First-principles data

DFT (PBEsol) predicts that NaLaCd4P4 (P2/m) has a minimum interatomic distance of 2.577 angstrom. HSE06 hybrid DFT gives a sheet of GeSb2S2Te2 (R3m) (1 layer) (remark: doubtful) a VBM depth below vacuum of 5.88 eV. r2SCAN+SOC gives the (11-20) facet of PtPdSbI (P3m1) (8.5 Å thick film) (remark: doubtful: it includes the strain energy of another functional's geometry) a surface energy of 0.38 J/m^2. DFT-LDA gives the (110) surface of CoAgAl2 (P4/mmm) (8.1 Å film) a magnetic moment per atom of 0.00 Bohr magnetons per atom. r2SCAN meta-GGA predicts that arsenic on the silicon site in MnP-type PtSi (substituted fraction x = 1/16) has an energy of substitution of 1.21 eV. HSE06@PBE gives the (110) surface of SiSn (F-43m) (4.3 Å film, hydrogen-capped) a CBM depth below vacuum of 2.80 eV. DFT (PBE) predicts that neutral antisite ruthenium on the copper sublattice in Al4CuRu (P4/mmm) (relative to the pure elements, supercell of 24 atoms) has a ΔEf of -1.54 eV. DFT (PBEsol) gives the (010) surface of Y2GaAlN4 (Cm) (8.7 Å film) a CBM depth below vacuum of 2.16 eV.